Computed values

Crystal; Space group; Case; Theory; Remark; Result
amorphous SiO2 with 4.1 OH/nm²; -; reaction O-H* + GeH4 → O-GeH3* + H2, surface cell area 1.45 nm²; r2SCAN+rVV10; "one patch of a glass that a learned potential made; the slab has a lower form"; "H-H separation at the saddle point (bond formed in the reaction) 0.78 Å; dTS(Ge–O) of the bond formed in the reaction 2.75 Å; dTS(O–H) of the bond cleaved in the reaction 1.84 Å; dTS(Ge–H) of the bond cleaved in the reaction 2.18 Å; lower limit on the imaginary-mode wavenumber at the TS 165 cm^-1; zero-point energy correction to the transition-state energy relative to the separated reactants 0.00 eV"
niobium (Nb); Im-3m; Nb-site As at the energy barrier top for 1/2[1-11] shear on (110); r²SCAN; not checked against measurements; "segregation energy at the site closest to the fault plane (negative = bound) -0.299 eV; change in fault energy per 1% of sites, estimated for a dilute random solid solution -2.8 mJ/m²"
beta-silicon nitride; -; N vacancy paired with H at an interstitial site (V_N–H_i), charge -1, spin 1/2, on the N site with 3 Si at a mean 1.74 Å, about C1 symmetry, nucleus: N with 3 Si at 1.73 to 1.77 Å, 1.77 Å from the atom with the most spin; r2SCAN on HSE06 geometries; "this charge is never the stable one; in a test radical the isotropic part was over 25% off the all-electron value"; "¹⁴N isotropic hyperfine coupling constant 38.4 MHz; nitrogen-14 anisotropic hyperfine parameter (A∥ − a)/2 2.58 MHz"
clean bixbyite In2O3(111); -; reaction InCl3* + pyridine(g) → InCl3(py)* (py = pyridine) at a top In atom (originally bonded to 5 O), 1.78 nm² supercell; rev-vdW-DF2//r2SCAN+rVV10; "not checked against measurements; a state may be metastable; the last uptake includes an O atom's return to its site"; reaction energy of the ligand's uptake -1.02 eV
second transition state in the aqueous cleavage of the Si-O bond of Si(OH)3-OH by acetic acid; -; "3 further explicit waters, etchant at 1 mol/L, associative path; at this point: Si-O breaks"; ωB97M-V/SMD//B3LYP-D4; -; "Wiberg bond index of the Si–O bond to the leaving group 0.23; intrinsic atomic orbital (IAO) charge on the Si center 1.90 e; net atomic charge of the leaving O from IAO population analysis -0.73 e"
a-InGaO (In:Ga = 2:1); -; "O atom (bonded to 4 In; 2.87 Å from the defect) at an O vacancy (charge +2; the missing O was bonded to 2 In and 1 Ga; nearest metals Ga at 1.8 Å, In at 2.5 Å, In at 2.6 Å, In at 2.9 Å and In at 3.4 Å)"; HSE06 on r2SCAN geometries; "such values missed their lab check; a learned potential made the glass; includes a lasting rearrangement of the glass"; nuclear quadrupole coupling constant C_Q of ¹⁷O 3.37 MHz
Ru atom occupying an W site in amorphous WN; -; avg. over sites; RPBE on r2SCAN geometries; "not checked against measurements; a learned potential made the glass; some hops differ from the host atom's; sites were chosen for an easy hop of the host's atom"; "dopant–vacancy pair binding energy, adjacent W vacancy, positive if attractive -0.19 eV; vacancy-assisted diffusion activation energy measured from the W self-diffusion value (difference of migration barriers, less the binding to the vacancy) -0.24 eV"
O interstitial in amorphous In-Ga-Zn-O (In:Ga:Zn = 1:4:1); -; at a site where it rests at charge 0 as a peroxide ion, with O bonded to Ga at 1.91 Å, Zn at 1.94 Å, and O bonded to Ga at 1.86 Å, In at 2.26 Å; r²SCAN; "a learned potential made the glass; not checked against measurements, and a related check on crystals missed; a single hole may be bound too weakly; one site in one model; includes a lasting rearrangement of the glass"; "E_CBM - E(0/-1) 0.77 eV; E(0/-1) - E_VBM 1.06 eV"
TiCl4 adsorbed on H-terminated Ge(111), with one H on each top Ge atom; -; undissociated, 0.80 molecules/nm²; rev-vdW-DF2//r2SCAN+rVV10; "not checked against measurements; the gap nearly closes, so it's sensitive to the cell and method"; electronic adsorption energy ΔE_ads, exothermic negative -0.29 eV
interstitial O2 in an amorphous In–Ga–Zn oxide with atomic ratio In:Ga:Zn = 2:1:2; -; at a site next to a void, relaxing in charge state 0 to triplet O2 with one O–Zn bond of 2.45 Å and the other O not bonded to any metal, Fermi level at the CBM, relative to O2 gas; HSE06 (relaxed in HSE06); "a learned potential made the glass; not checked against measurements, and a related check on crystals missed; without dispersion; one site in one model; includes a lasting rearrangement of the glass"; defect formation energy E^f[X^q] for q = 0 1.56 eV
In dangling-bond defect (two In–P back bonds, one In–O) in the interfacial region of HfO2 on In-terminated InP(001); -; 0.9 Å into the InP from interface 2, the lower cation-terminated (001) face of InP against HfO2, total charge +1, reaction: In-H + H in a bond of the channel → bare In + H2; HISS; "one path at one site in one model; the bonds that change differ from those named; the reactants have a lower arrangement; not checked against measurements"; relative IS energy (reference: neutral dangling bond alone + H2 gas + hole at Ev of InP) -1.03 eV
transition state (TS) of HN(CH3)2(g) + cyclo[OSiH2OSiH2OSiH2](g) → CH3N(CH3)SiH2OSiH2OSiH2OH(g); -; "singlet path; second reactant: a molecular model of a siloxane ring of three Si; surface modeled: silica"; ωB97X-D3(BJ); -; "absolute value of the imaginary frequency 193 cm^-1; Hirshfeld partial charge summed over the first reactant's atoms 0.36 e"
reaction H2* + Cl* → HCl* + H* on Ru/Si-terminated CsCl-type RuSi(110); -; -; optB88-vdW//rev-vdW-DF2; not checked against measurements; energy of reaction with all species adsorbed separately 0.60 eV
SiHOCH(CH2N(CH3)2)(CH3)* → SiOCH(CH2N(CH3)2)(CH3)* + H* on the Ni-terminated δ-Ni2Si(100) surface (b < a < c); -; -; optB88-vdW//rev-vdW-DF2; "the same calculation in rev-vdW-DF2 missed its lab check; no saddle, as the path falls straight to the products"; energy of the highest point on the proposed path relative to the adsorbed reactant 0.44 eV
rutile tin dioxide; P42/mnm; N-on-O substitution (N_O), charge +3, spin 1, about C1 symmetry, nucleus: Sn with 4 O at 1.92 to 2.07 Å and 1 N at 2.22 Å, 2.22 Å from the atom with the most spin; DD-PBE0 on HSE06 geometries; "this charge is never the stable one; the isotropic part lacks core polarization"; "isotropic ¹¹⁹Sn hyperfine coupling constant A_iso -71.2 MHz; anisotropic ¹¹⁹Sn hyperfine coupling constant b (A∥ = a + 2b) -21.3 MHz"
orthorhombic platinum silicide; Pnma; at the r2SCAN equilibrium geometry, lattice constants ordered b < a < c; r2SCAN with spin–orbit coupling + Boltzmann transport with a constant mean free path; "the same calculation in r2SCAN missed its lab check; the lattice has imaginary phonons at 295 K in one or more functionals; the mean Hall coefficient's sign depends on the scattering that is assumed"; "ordinary RH at 295 K (H ∥ a, low-field limit, negative if electron-like) 1.72 ×10⁻¹⁰ m³/C; low-field ordinary Hall constant at 295 K for a field applied along the b direction (positive if hole-like) -4.36 ×10⁻¹⁰ m³/C; ordinary weak-field Hall coefficient at 295 K with the field along the c axis (negative for electron-like carriers) 0.860 ×10⁻¹⁰ m³/C; direction-averaged ordinary low-field Hall coefficient RH at 295 K (negative for electrons) -0.593 ×10⁻¹⁰ m³/C"